According to HSE06, the (11-20) face of ordered Mg0.5Zn0.5O [R3m, #160] (9.7 Å thin film) has a conduction band minimum below the vacuum level of 3.07 eV.